Calculated properties

PtTeSe4 [C2/m]
functional: rVV10
wavenumber of the lowest-lying optical phonon at the Brillouin zone centre (negative if imaginary): 67.25 cm^-1